* Mo(110) (clean surface), surface Mo atom (bonded to 10 Mo, and to 2 Cl and P of the adsorbate; 0.3 Å above the adsorbate-free surface's top heavy atom) beside reacted PCl3 (split into P (on Mo) and 3 × Cl (on Mo)), coverage = 0.89/nm2: r2SCAN on r2SCAN+rVV10 geometries (remark: other products may be lower) net Bader charge of the molybdenum atom in the ground state 0.46 e, QTAIM charge of Mo in the presence of the core hole, including the hole's charge 0.03 e